HfAuN (No. 59); r2SCAN+SOC; formation energy per atom -1.3 eV/atom
BaAlBO3F2 (P63/m), neutral Al vacancy, 48-atom cell, from the pure elements; r2SCAN+rVV10; formation energy E_f 13.0 eV
Hf8CN7 (No. 10); r2SCAN meta-GGA; near-Fermi-level density of states (DOS, window half-width ≈ 0.4 eV) 0.214 states/eV per atom
TaMoSi (No. 46); PET-OMat-S (machine-learned potential); lowest ω_opt(Γ) (< 0 if imaginary) 119.1 cm-1
TaNbMoAl9 (No. 8), Ta_Al^0 center (next to 8 Al, 3 Mo and 1 Ta), 36-atom cell, from the pure elements; MS-B86bl (remark: doubtful: it includes the strain energy of another functional's geometry); formation energy E_f 1.7 eV
Nb8SeS3 (No. 107); rVV10; K_0 84 GPa
Ga5As3Se3 (No. 25), Hg_Ga center (next to 3 As and 1 Se), 1 in 30; HSE06 hybrid DFT (remark: doubtful: the run may have ended in a false, metastable or unconverged electronic or spin state); substitution energy 1.9 eV
BaRh2SnAs (No. 107), Zn_As center, 1 in 5; optB88-vdW (remark: doubtful: it includes the strain energy of another functional's geometry); substitution energy 0.8 eV
Zr3Ta2AlC2 (P3m1); r2SCAN meta-GGA; lattice parameter a 3.193 angstrom; c lattice constant 15.03 angstrom; mass density 8.593 g/cm3; average nearest-neighbour interatomic distance 2.431 angstrom; smallest interatomic separation 2.207 angstrom
Ca2CuFeO3S (No. 129), (100) facet, 9.4 Å film; r2SCAN meta-GGA; surface formation energy 0.9 J m⁻²
Mg3In (P63/mmc), Ge substituting for In, 1 in 12; HSE12s; near-Fermi-level density of states (DOS, window half-width ≈ 0.4 eV) 0.392 states/eV per atom
Ba2Pt8As (No. 8), Sr_Ba center, 1 in 6; HSE06 hybrid DFT; near-Fermi-level density of states (DOS, window half-width ≈ 0.4 eV) 0.358 states/eV per atom